When PdSi (Pnma) is measured, the density is 7.69 g/cm³. r2SCAN+rVV10 predicts that orthorhombic PdSi has a density of 7.63 g/cm³, an energy above competing phases of 2 meV/atom, a cohesive energy of 5.15 eV/atom and a states at Fermi level of 0.25 per eV per atom.

Measurements on SiC (phase not stated) find a formation enthalpy of -15 kcal/mol (298 K). r2SCAN+rVV10 gives 2H-SiC [P63mc] a formation energy of -0.31 eV/atom.

Experimentally, MgAlBO4 (Pnma) has a density of 3.48 g/cm³ (sinhalite, single crystal). HSE06 gives MgAlBO4 [Pnma] a theoretical least direct gap of 8.41 eV, a density of 3.47 g/cm³ and an energy above competing phases of -14 meV/atom.

r2SCAN+rVV10 gives PtTl6Se2 [R-3] a magnetic moment of 0.00 μB/atom.

Experiment gives Lu2Te3 (Fddd) a density of 7.8 g/cm³. r²SCAN predicts that Lu2Te3 [R-3m] has a density of 7.12 g/cm³, an energy above competing phases of 70 meV/atom and a cohesive energy of 4.58 eV/atom.

r²SCAN gives Ni7Cu6AlGe2 [Pmmm] a density of 8.85 g/cm³, an energy above competing phases of 32 meV/atom, a cohesive energy of 4.38 eV/atom and a states at Fermi level of 0.31 per eV per atom.

r²SCAN gives CrFe3Co4 [R-3m] a spin polarisation of the current, negative for the minority spin of 24 %, a lowest plasma frequency of any direction of 1.67 eV, a highest plasma frequency of any direction of 1.75 eV, a resistivity times mean free path of 47.9 10⁻¹⁶ Ω m², a resistivity times mean free path, along the best axis of 43.4 10⁻¹⁶ Ω m² and a resistivity times mean free path, along the worst axis of 50.5 10⁻¹⁶ Ω m².

When PtSnS (orthorhombic) is measured, the density is 10.06 g/cm³ (X-ray density). r2SCAN+rVV10 predicts that PtSnS [Pca21] has a density of 9.94 g/cm³, an energy above competing phases of -114 meV/atom and a cohesive energy of 4.90 eV/atom.

r²SCAN gives Ni2Ga3(01-11) [P-3m1] (no spin) a surface energy of 1.37 J/m2.

r²SCAN predicts that the (001) surface of Y3Zr2PbSn2 [Cmcm] has a surface energy of 1.21 J/m2.

r2SCAN+U predicts that Sr12CoMo11O48 [C2] has a volume of 14.6 Å³/atom.

r²SCAN gives the (10-16) surface of Ba2NiPt2 [P-3m1] a surface energy of 0.47 J/m2.

r2SCAN+rVV10 gives Ca4Sc7HfZr4AsS23 [P1] an energy above competing phases of 20 meV/atom.

r²SCAN gives Cs2NdTbTe4 [P2/c] a bulk modulus of 28 GPa.

r²SCAN gives Fe9Zn [Cmmm] a volume of 11.9 Å³/atom.

In the lab, SnCl2 (Pnma) shows a formation enthalpy of -325 kJ/mol (298 K). HSE06+D3 predicts that SnCl2 [P-3m1] has a formation energy of -1.06 eV/atom.

r²SCAN gives Ca5Si3(112) [I4/mcm] a surface energy of 0.78 J/m2.

r²SCAN gives V5O4(10-1) [C2/m] a surface energy of 1.83 J/m2.

HSE06 gives AlTe [P63/mmc] a theoretical least direct gap of 2.47 eV.

HSE06 gives Rb4CaBiI3 [P4/nmm] a theoretical least direct gap of 1.90 eV and a theoretical band gap with spin-orbit coupling of 1.45 eV.

When Hg0.25Cd0.75Te (alloy, F-43m) is measured, the optical gap is 1.03 eV (film, electrodeposited, annealed at 300 C, optical absorption). G0W0 with spin-orbit coupling gives ordered Hg0.25Cd0.75Te [P-43m] a theoretical band gap of 0.96 eV.

r²SCAN predicts that Hf7AsO16 [P1] has a bulk modulus of 186 GPa.

r2SCAN+rVV10 predicts that PrClF2 [P-3m1] has a formation energy of -3.91 eV/atom.

r²SCAN predicts that LaYAl2O6 [P21/m] has a volume of 10.6 Å³/atom.

r²SCAN predicts that a neutral vacancy on the Cd sublattice (V_Cd) in CdAl2SiP4 [Pc] (Cd-rich) has a formation energy of 3.44 eV.

the study of doping limits (r2SCAN, against HSE06's band edges) predicts that Cs3BiO3 [P213] has a n-type doping limit below the conduction-band bottom of 0.61 eV.

r²SCAN predicts that the (100) surface of BeAl2SiO6 [P-1] has an ionization potential of 7.15 eV.

LDA predicts that Ni3Ge2Sb [P6/mmm] has a density of 8.60 g/cm³, an energy above competing phases of 89 meV/atom and a states at Fermi level of 0.57 per eV per atom.

r2SCAN+D4 gives SeO2 [P212121] a magnetic moment of 0.00 μB/atom.

r²SCAN gives Mg3B2N4 [Ccce] a shear modulus of 25 GPa and a Young's modulus of 69 GPa.

r2SCANh gives NiTa2O6 [P321] a formation energy of -2.78 eV/atom.

r²SCAN predicts that the H interstitial (H_i) in titanite-type CaSi2O5 [C2/c] has a binding energy of one added H atom of -2.54 eV, a volume that one added H atom takes up of 14.9 Å³ and a change of the cell's net moment with one H atom added of 1 μB.